First-principles data

compound; space group; system; functional; result
Cu9ZnGa2; P4/mmm; -; SG4; density of states within about 0.4 eV of the Fermi level 0.290 states/eV per atom
SrGa2Al6; P4/mmm; neutral antisite Al on the Ga sublattice, 36-atom supercell; hybrid DFT (HSE06); density of states within about 0.4 eV of the Fermi level 0.354 states/eV per atom
FeNi5B6; Amm2; -; BEEF-vdW; "density of states within about 0.4 eV of the Fermi level 0.367 states/eV per atom; spin polarisation near the Fermi level -8.59 %; largest spin moment on one atom 0.974 μB"
Ta2MoCo8Ni; P3m1; neutral Co vacancy (next to 6 Co, 2 Mo, 1 Ni and 3 Ta), 36-atom cell; DFT (r2SCAN); "density of states within about 0.4 eV of the Fermi level 1.117 states/eV per atom; spin polarisation near the Fermi level -23.27 %; net spin moment of the cell 28.79 μB; largest spin moment on one atom 1.650 μB"
Ag2GeTe3; Cm; -; DFT (r2SCAN); density of states within about 0.4 eV of the Fermi level 0.252 states/eV per atom
TiMn12; C2/m; neutral vacant Mn site (12-fold site), 26-atom supercell; DFT-PBEsol; density of states within about 0.4 eV of the Fermi level 1.322 states/eV per atom
NbCu2; P6/mmm; substitutional Mo impurity at the Nb site, 1 of 12 replaced; DFT-PBEsol; density of states within about 0.4 eV of the Fermi level 0.372 states/eV per atom
La2Rh3Zn; P6_3/mmc; -; hybrid DFT (HSE06); density of states within about 0.4 eV of the Fermi level 0.462 states/eV per atom
PdSn5; Fmmm; substitutional Au impurity at the Pd site, 1 of 4 replaced; DFT (LDA); density of states within about 0.4 eV of the Fermi level 0.461 states/eV per atom
LaY2AlC; P2/m; substitutional Ba impurity at the La site, 1 of 6 replaced; mBEEF; density of states within about 0.4 eV of the Fermi level 0.527 states/eV per atom
RuRhZnSn; F-43m; neutral vacant Sn site, 32-atom supercell; BEEF-vdW; density of states within about 0.4 eV of the Fermi level 0.749 states/eV per atom
Sr2Ag3InGa4; P-4m2; neutral vacant Sr site, 30-atom supercell; HLE17; density of states within about 0.4 eV of the Fermi level 0.513 states/eV per atom
V2CrMn; P4/mmm; substitutional Mo impurity at the Cr site, 1 of 8 replaced; DFT (r2SCAN); density of states within about 0.4 eV of the Fermi level 0.611 states/eV per atom
Ca2Pd3Au; R-3m; neutral Ca-on-Au antisite, 24-atom cell; DFT (r2SCAN); density of states within about 0.4 eV of the Fermi level 0.386 states/eV per atom
La7YCo3; P3; neutral O interstitial, 33-atom supercell; hybrid DFT (HSE06); density of states within about 0.4 eV of the Fermi level 0.819 states/eV per atom
Ta2NbVN4; Pmm2; P substituting for N (next to 1 Nb, 3 Ta and 2 V), 1 in 16; DFT-PBEsol; density of states within about 0.4 eV of the Fermi level 0.161 states/eV per atom
Sn4GeSi9; Cm; -; HSEsol; density of states within about 0.4 eV of the Fermi level 0.137 states/eV per atom
HfZrTaSe6; -; two-dimensional crystal; DFT (LDA); density of states within about 0.4 eV of the Fermi level 0.360 states/eV per atom
Ta5Al3; Cmmm; W substituting for Ta (site 1 of 3), 1 in 20; DFT-PBEsol; density of states within about 0.4 eV of the Fermi level 0.574 states/eV per atom
TaW3S7Se; Pm; -; TASK; density of states within about 0.4 eV of the Fermi level 0.221 states/eV per atom
Ca9In4; I4/m; -; DFT (r2SCAN); density of states within about 0.4 eV of the Fermi level 0.763 states/eV per atom
La4Ni3O8; Fmmm; Cl substituting for O (site 1 of 3), 1 in 16; DFT-PBEsol; "density of states within about 0.4 eV of the Fermi level 0.256 states/eV per atom; spin polarisation near the Fermi level -20.78 %; largest spin moment on one atom 0.414 μB"
AlB2-type ScB2; -; substitutional Mn impurity at the Sc site, 1 of 8 replaced; hybrid DFT (HSE06); "density of states within about 0.4 eV of the Fermi level 0.195 states/eV per atom; spin polarisation near the Fermi level -17.75 %; largest spin moment on one atom 3.965 μB"
Hf2ZrIr9; P4/mmm; substitutional Na impurity at the Hf site, 1 of 4 replaced; HSEsol; density of states within about 0.4 eV of the Fermi level 0.604 states/eV per atom
C40 NbGe2; -; -; DFT-PBEsol; density of states within about 0.4 eV of the Fermi level 0.357 states/eV per atom
Ti3Ru2; P4/mmm; -; DFT (r2SCAN); density of states within about 0.4 eV of the Fermi level 0.552 states/eV per atom
TaSn2Pt2Se10; P-3m1; neutral Ta-on-Sn antisite, 45-atom cell; r2SCAN+D3(BJ); density of states within about 0.4 eV of the Fermi level 0.223 states/eV per atom
Cu3Au-type Ni3Sn; -; substitutional Al impurity at the Sn site, 1 of 8 replaced; DFT-PBEsol; density of states within about 0.4 eV of the Fermi level 0.919 states/eV per atom
HfZr2Ga2; P4/mbm; -; BLYP; density of states within about 0.4 eV of the Fermi level 1.057 states/eV per atom
Ga2NAs; Pm; neutral Ga vacancy (site 3 of 6), 24-atom cell; DFT (LDA); density of states within about 0.4 eV of the Fermi level 0.210 states/eV per atom
Al3B4N6As; R3m; -; HISS; density of states within about 0.4 eV of the Fermi level 0.040 states/eV per atom
TiMoC; R3m; substitutional Cr impurity at the Mo site (site 2 of 2), 1 of 8 replaced; DFT (LDA); density of states within about 0.4 eV of the Fermi level 0.778 states/eV per atom